Simulation summary

Crystal  Space group  Theory  Remark  Result
CaEu2MoO6  P2_1/c, #14  r2SCAN meta-GGA  -  ρ × λ (worst axis) 367 ×10⁻¹⁶ Ω m²; transport spin polarization 100 %
TlNpO3(TeO3)  P1, #1  r2SCAN meta-GGA  -  V/N 19.0 A^3/atom
Cu2GaSe2S  Cc, #9  r2SCAN meta-GGA  metallic, and in good metals electrons carry most of the heat  Pugh ratio (K/G) 2.87; longitudinal wave velocity 4.59 km s⁻¹; transverse sound velocity 2.24 km s⁻¹; Debye velocity 2.52 km s⁻¹; Debye temperature 275 K; minimum phonon thermal conductivity 0.68 W/(m K)
SrAg(SeO3)2  C2/c, #15  r2SCAN meta-GGA  -  shear modulus G 17.9 GPa; Young's modulus 47.7 GPa; Poisson's ratio ν 0.33; theoretical density 4.55 g/cm^3; modulus of hydrostatic compression 41.6 GPa; universal anisotropy index A^U 2.0